α-cristobalite SiO2(101) surface with 4.9 single silanol groups/nm², reaction Ta-O-H* + InMe3 → Ta-O-InMe2* + CH4 (next cycle's ligand exchange; following O-H* + TaCl5 → O-TaCl4* + HCl and then O-TaCl4* + H2O → O-TaCl3(OH)* + HCl and then O-TaCl3(OH)* + H2O → O-TaCl2(OH)2* + HCl and then O-TaCl2(OH)2* + H2O → O-TaCl(OH)3* + HCl and then O-TaCl(OH)3* + H2O → O-Ta(OH)4* + HCl; the grafted Ta is bonded to one O and one OH of the surface), 1.63 nm² supercell by r²SCAN+rVV10 (remark: this method missed its lab check on barriers) => reaction barrier with respect to the adsorbed initial state 0.26 eV, ΔE‡ relative to separated reactants -0.80 eV, E_a,rev (from adsorbed products) 1.44 eV
uncovered (10-10) face of ZnO in the wurtzite structure, reaction SiH3* → SiH2* + H* (further dissociation; following SiH3(NiPr2) → SiH3* + NiPr2*; the grafted Si is bonded to one O of the surface), 1.34 nm² surface cell by RPBE//r²SCAN+rVV10 (remark: not checked against measurements) => E_a 0.56 eV, reverse barrier 0.66 eV
ScF3(100) at its fivefold site, ligand transfer F* + SiBr4 → Br* + SiFBr3, which hands Br to a top Sc atom (originally bonded to 5 F), 1.62 nm² cell by RPBE//r²SCAN+rVV10 (remark: r2SCAN+rVV10 missed its lab check on barriers) => energy barrier from the adsorbed state 0.60 eV, energy of the transition state relative to the isolated reactants 0.89 eV, E_a,rev (from the adsorbed products) 0.45 eV
glassy HfOF2, ligand transfer F* + AlCl(CH3)2 → Cl* + AlF(CH3)2, which hands Cl to a top Hf atom (originally bonded to 6 F), 1.39 nm² surface cell by HSE06-D3(BJ)//r²SCAN+rVV10 (remark: r2SCAN+rVV10 missed its lab check on barriers; a lower path may exist; one site of one small amorphous model; the barrier may be largely the molecule's release from another site) => energy barrier from the adsorbed state 1.05 eV, energy of the transition state relative to the isolated reactants -0.96 eV, E_a,rev (from the adsorbed products) 1.09 eV, overall activation barrier including product desorption (maximum energy increase from any state to a subsequent one) 2.07 eV
hydroxylated α-Al2O3(0001) with 15.3 bridging OH/nm², reaction Fe(CO)5 → Fe(CO)4* + CO (neutral ligand's displacement), 1.37 nm² surface cell by RPBE//r²SCAN+rVV10 (remark: not checked against measurements) => energy barrier measured from the adsorbed state 1.92 eV, apparent activation energy (TS relative to the separated reactants) 2.27 eV, activation energy of the reverse reaction starting from the adsorbed products 0.57 eV, effective energy barrier including the desorption step (largest climb from any state to any later state) 2.27 eV
amorphous InGaZnO4 with a surface OH concentration of 6.9 per nm², reaction O-Si(SiCl3)Cl2* + H2O → O-Si(SiCl3)Cl(OH)* + HCl (co-reactant's ligand exchange; following O-H* + Si2Cl6 → O-Si(SiCl3)Cl2* + HCl; the grafted Si is bonded to one O of the surface; SiCl3 = trichlorosilyl), 1.16 nm² surface cell by ωB97M-V//r²SCAN+rVV10 (remark: r2SCAN+rVV10 missed its lab check on barriers; one patch of a glass that a learned potential made) => ΔE‡ (largest minimum-to-saddle-point energy rise) 0.88 eV, apparent activation energy (TS relative to the separated reactants) 0.02 eV
otherwise H-terminated Si(110), reaction NH3(g) → NH2* + H* (dissociative adsorption) at two top atoms that face each other across a trough (bare Si and bare Si), 1.25 nm² surface cell by HSE06-D3(BJ)//r²SCAN+rVV10 (remark: r2SCAN+rVV10 missed its lab check on barriers) => energy barrier measured from the adsorbed state 0.28 eV, apparent activation energy (TS relative to the separated reactants) -1.40 eV, reverse barrier 1.05 eV
HfF4(100), ligand transfer F* + Al(CH3)3 → CH3* + AlF(CH3)2, which hands CH3 to a top Hf atom (originally bonded to 6 F; already with 2 CH3 in place of as many F), 1.52 nm² cell by r²SCAN+rVV10 (remark: this method missed its lab check on barriers; a higher saddle may lie on the way; a lower path may exist; the barrier may be largely the molecule's release from another site; the saddle covers only part of the step; the saddle may be that of another motion) => energy barrier from the adsorbed state 1.78 eV, energy of the transition state relative to the isolated reactants 0.37 eV
β-Si3N4(10-10) with a mixed termination of 4.5 NH2 nm⁻² and 4.5 NH nm⁻², etch step (*N)3Si(NH2) + HF(g) → (*N)2SiF(NH2) + *NH (HF breaking the Si-N back bond), 1.32 nm² surface cell by RPBE//r²SCAN+rVV10 (remark: r2SCAN+rVV10 missed its lab check on barriers; a higher saddle may lie on the way) => activation energy E_a with respect to the adsorbed reactant state 1.67 eV, E(TS) − E(separated reactants) 1.17 eV, reverse barrier 1.35 eV
Ge(100)-(2×1), with one OH and one H on each dimer, and every OH on the same side of the row, etch step (*Ge)2(*GeH)Ge(OH) + HF(g) + H2O(g) → (*Ge)2GeF(OH) + *GeH2 + H2O(g) (HF breaking the Ge-Ge dimer bond, with H2O as the proton's relay), at the Ge that starts bonded to O at 1.80, Ge at 2.44, Ge at 2.45 and Ge at 2.51 Å, whose 2.51 Å bond breaks, 1.28 nm² cell by rev-vdW-DF2//r²SCAN+rVV10 (remark: r2SCAN+rVV10 missed its lab check on barriers; a higher saddle may lie on the way) => activation energy E_a with respect to the adsorbed reactant state 1.95 eV, E(TS) − E(separated reactants) 0.41 eV, reverse barrier height measured from the adsorbed product state 1.44 eV
otherwise adsorbate-free AlN(10-10) surface, reaction H2(g) + C2H5* → H* + C2H6(g) (exchange with a surface group; the molecule's H atom bonds to the surface group's C atom, and the rest of the molecule stays on the surface) at a surface Al atom, H on an adjacent N, 1.23 nm² surface cell by rev-vdW-DF2//r²SCAN+rVV10 (remark: not checked against measurements) => energy barrier measured from the adsorbed state 0.84 eV, apparent activation energy (TS relative to the separated reactants) 0.62 eV, activation energy of the reverse reaction starting from the adsorbed products 1.13 eV
2×1-reconstructed Si(001) surface with its top layer of Ge, otherwise clean, reaction C3H7* → H* + C3H6(g) (β-hydride elimination; the group's β H atom goes to a surface Ge atom that is two bonds from its site) at the two atoms of one dimer (Ge-C3H7 and Ge-H), 2.36 nm² supercell by rev-vdW-DF2//r²SCAN+rVV10 (remark: not checked against measurements; a spin crossing wasn't calculated; a state with two lone dangling bonds may have a lower, spin-polarized form) => E_a 1.49 eV, E_a,rev (from adsorbed products) 0.43 eV, overall E_a (max. rise from any state to a later state, incl. desorption) 1.94 eV
β-ZrF4(100) with one added ZrF4 unit, ligand transfer F* + SOCl2 → Cl* + SOFCl, which hands Cl to the added Zr atom (originally bonded to 6 F), 1.54 nm² surface cell by RPBE//r²SCAN+rVV10 (remark: r2SCAN+rVV10 missed its lab check on barriers; a higher saddle may lie on the way; the barrier may be largely the molecule's release from another site) => energy barrier from the adsorbed state 0.59 eV, energy of the transition state relative to the isolated reactants 1.10 eV, E_a,rev (from the adsorbed products) 0.41 eV, overall activation barrier including product desorption (maximum energy increase from any state to a subsequent one) 1.10 eV
otherwise clean GaN(10-10), with one Mg atom in the nearest like top site that isn't bonded to the site, reaction NH3(g) + CH3* → NH2* + CH4(g) (exchange with a surface group; the molecule's H atom bonds to the surface group's C atom, and the rest of the molecule stays on the surface) at a surface Ga atom, a neighbouring N bears H, 1.32 nm² cell by RPBE//r²SCAN+rVV10 (remark: not checked against measurements) => energy barrier measured from the adsorbed state 1.56 eV, apparent activation energy (TS relative to the separated reactants) 0.62 eV, activation energy of the reverse reaction starting from the adsorbed products 1.11 eV
adsorbate-free In0.5Ga0.5As(110), etch step HF(g) → F (on 1 Ga) + H (on 1 As) (HF splitting its H-F bond, starting over Ga and As), 1.46 nm² surface cell by RPBE//r²SCAN+rVV10 (remark: not checked against measurements; the alloy is an ordered stand-in) => activation energy E_a with respect to the adsorbed reactant state 0.32 eV, E(TS) − E(separated reactants) 0.10 eV, reverse barrier 0.42 eV
hydroxylated monoclinic HfO2(-111), with 2.3 terminal OH and 2.3 bridging OH per nm², reaction O-TaCl4* + H2O → O-TaCl3(OH)* + HCl (co-reactant's ligand exchange; following O-H* + TaCl5 → O-TaCl4* + HCl; the grafted Ta is bonded to two O of the surface), 1.31 nm² cell by RPBE//r²SCAN+rVV10 (remark: r2SCAN+rVV10 missed its lab check on barriers; a higher saddle may lie on the way; the barrier may be largely the molecule's release from another site; the reference surface relaxed to a lower form; the saddle covers only part of the step; the surface rearranged as it relaxed) => reaction barrier with respect to the adsorbed initial state 1.13 eV, ΔE‡ relative to separated reactants 0.27 eV, overall E_a (max. rise from any state to a later state, incl. desorption) 1.13 eV